transition-state theory on rev-vdW-DF2//r²SCAN+rVV10 predicts that the reaction SiH2Cl2(g) → SiHCl2* + H* (dissociative adsorption; SiHCl2 goes to the Si atom and H to the Ge atom) at the two atoms of one dimer (bare Si and bare Ge) on clean (2×1)-reconstructed Si₀.₅Ge₀.₅(001) under −2.0% epitaxial strain, matched to Si (cell cross-section 2.36 nm² parallel to the surface) (remark: r2SCAN+rVV10 missed its lab check on barriers; one random arrangement of the alloy) has a log10 of the rate in s⁻¹ per unoccupied site for gas-phase reactant at 1 Torr crossing the barrier at 400 °C of 0.2, a log10 of the rate in s⁻¹ per unoccupied site for gas-phase reactant at 1 Torr crossing the barrier at 600 °C of 0.5, a log10 of the rate in s⁻¹ per unoccupied site for gas-phase reactant at 1 Torr crossing the barrier at 800 °C of 0.7, a log10 of the rate in s⁻¹ per unoccupied site for gas-phase reactant at 1 Torr crossing the barrier at 1000 °C of 0.9, a base-10 logarithm of the rate constant (s⁻¹) at 400 °C, with the adsorbed state as the initial state of 8.3 and a base-10 logarithm of the rate constant (s⁻¹) at 600 °C, with the adsorbed state as the initial state of 9.2. r²SCAN+rVV10 predicts that a free-standing HfO₂ slab (parent phase: polar orthorhombic Pca21, orientation: (011), cation layers: 4) (c-axis polarization, 37 Å² cell, 3 H₂O added to each surface, 1 H⁺ relocated from the positively poled to the negatively poled surface) (remark: not checked against measurements) has a surface stress σs parallel to the 5.22 Å side of the cell (+ tensile, − compressive) of -0.90 N/m, a surface stress perpendicular to the 5.22 Å cell edge (tensile positive) of 0.95 N/m and a magnitude of the surface shear stress along the 5.22 Å cell edge of 0.03 N/m. PBEsol on rescaled r²SCAN geometries predicts that a freestanding 1.8-nm-thick (110)-oriented thin film of cubic N1 Ti1 in Fm3̄m (number of atomic layers: 12, T: 300 K, transport axis: [11̄0]) (remark: not checked against measurements; functionals differ widely on its moments) has a ballistic electrical conductance per unit transverse length of 18.7 G₀/nm, a Sharvin conductance per unit cross section GSh/A of 0.814 ×10¹⁵ S/m², a (G_bal/A)/(G_bal/A)_bulk of 0.642 and a conductivity ratio σ/σ_bulk assuming equal, constant relaxation times of 0.401. rev-vdW-DF2 gives the reaction CHCHCHC(CH)CHC* + O* → CCHCHC(CH)CHC* + OH* on Rh(111) (remark: not checked against measurements) an energy of reaction with all species adsorbed separately of 0.15 eV. HISS predicts that a vacancy of Zn in InGaZnO4 in P2/m (with its cations ordered, net spin 1 μB at charge +1 and 0 μB at charge 0) (remark: one charge is never the lowest (negative U); such barriers missed their lab check, and real ones can be far lower) has a classical barrier for electron capture at charge state +1 (configuration-coordinate diagram) of 0.04 eV, a Marcus activation energy for electron capture by the defect in charge state +1 of 0.05 eV and a Marcus barrier for hole capture in charge state 0 of 0.00 eV. r²SCAN+rVV10 with HSE06 band edges gives interstitial Ru in In3AlAs4 in P-43m (an ordered alloy) (remark: a lower state may be missing) a highest stable charge q of 2 e and a lower end of the stable charge-state range of 0.00 e. PBEsol gives polar Pca2₁ HfO₂ containing Be on 3.12% of cation sites together with compensating O-site vacancies on 1.56% of O sites (no applied stress, one SQS realization with cell contents Hf₃₁BeO₆₃) (remark: not checked against measurements) a bulk modulus K (VRH) of 204 GPa and a Hill shear modulus, GH of 104 GPa. HSE06 (relaxed in HSE06) gives hydrogen interstitial (H_i) in a-In-Ga-Zn-O with In:Ga:Zn = 3:2:1 (structure 3, 174 atoms per cell) (remark: a learned potential made the glass; the activation energy is too high, to judge by measurements) a percolation threshold energy for long-range hopping above the most stable site, charge state +1 of 1.48 eV.